Calculated properties

Task: estimate the HSE06 result for TlCa2V3O10 in P2_1/m, monoclinic.
Answer: formation enthalpy -2.60 eV/atom

Task: estimate the r2SCAN result for MgSO4 in I41/a.
Answer: formation enthalpy -1.99 eV/atom
In experiments on MgSO4 (phase not stated), the formation enthalpy is -1278 kJ/mol (298 K).

Q: What does r2SCAN give for ZnPt3O6 in Cmmm, orthorhombic?
A: The formation enthalpy is -0.85 eV/atom.

Q: What does r2SCAN+rVV10 give for HfBi2 in Pnnm, orthorhombic?
A: The formation enthalpy is -0.20 eV/atom.

Task: estimate the HSE06 result for Au17InAl18S36 in Amm2, orthorhombic.
Answer: formation enthalpy -0.84 eV/atom

Task: estimate the HSE06 result for AgCuMgSiS4 in Pc, monoclinic.
Answer: formation enthalpy -0.82 eV/atom

Task: estimate the r2SCAN result for Y4MgGaSi2 in I4/mcm, tetragonal.
Answer: formation enthalpy -0.70 eV/atom

Q: What does r2SCAN+rVV10 give for NaGeP in P6_3mc, hexagonal?
A: The formation enthalpy is -0.36 eV/atom.

Q: What does r2SCAN give for ZrIrAu in Cmcm?
A: The formation enthalpy is -0.63 eV/atom.

Task: estimate the r2SCAN result for NaTi2O4 in Fd-3m, cubic.
Answer: formation enthalpy -2.99 eV/atom

Task: estimate the r2SCAN+rVV10 result for CsInB2N2 in C2, monoclinic.
Answer: formation enthalpy -0.97 eV/atom

Q: What does r2SCAN give for LaYCoAlO6 in Pc?
A: The formation enthalpy is -3.08 eV/atom.